DFT results

Task: estimate the r2SCAN result for monoclinic NbW₂TiO₈ (No. 10) (remark: doubtful: it includes the strain energy of another functional's geometry).
Answer: formation energy -2.5 eV atom⁻¹